Simulation summary

With SevenNet-l3i5 (machine-learned potential), we obtain for tetragonal Fe<sub>3</sub>Co<sub>2</sub>Ni<sub>3</sub> in P4mm, No. 99 a heat of formation of -0.01 eV/atom. Calculations on a Rh<sub>Pt</sub> center in rhombohedral platinum diselenide in R-3m, No. 166 (substitution level 1/8) with SOGGA11 (remark: doubtful: it includes the strain energy of another functional's geometry) yield a substitution energy of -0.31 eV. Calculations on a neutral Vac<sub>Ag</sub> center in tetragonal silver cadmium iodide in I-42m, No. 121 (supercell of 35 atoms) with r2SCAN meta-GGA yield a computed largest energy gap near the Fermi level of 2.420 eV and a computed E<sub>LUMO</sub> − E<sub>HOMO</sub> of 0.000 eV. Calculations on a Cu<sub>Sc</sub> center (site 2 of 2) in orthorhombic scandium(III) sulfide in Fddd, No. 70 (substitution level 1/16) with DFT (PBEsol) (remark: doubtful: the moment doesn't fit the electron count, so bands are partly filled on this k-mesh) yield a computed largest energy gap near the Fermi level of 0.476 eV and a computed E<sub>LUMO</sub> − E<sub>HOMO</sub> of 0.000 eV. In the lab, undoped Sc2S3 (Fddd) shows a band gap of 2.78 eV. With r2SCAN meta-GGA, we obtain for a two-dimensional structure of monoclinic PbGeI<sub>4</sub> in C2/m, No. 12 (2-layer) an E<sub>vac</sub> − E<sub>VBM</sub> of 6.27 eV. With TM, we obtain for a (110)-oriented tetragonal Hf<sub>4</sub>CuZn surface in P4/mmm, No. 123 (slab thickness = 6.7 Å) a WF of 4.17 eV. With DFT (PBEsol), we obtain for trigonal Mn<sub>2</sub>Ga<sub>2</sub>Sn in P-3m1, No. 164 an average volume per atom of 16.2 A^3/atom. With r2SCAN+D3(BJ)+SOC, we obtain for a neutral Vac<sub>Sn</sub> center (site 1 of 4) in trigonal ordered SnS<sub>1.25</sub>Te<sub>0.75</sub> in P3m1, No. 156 (supercell of 36 atoms) a density of electronic states g(E) within roughly 0.4 eV on either side of the Fermi level of 0.274 states/eV per atom.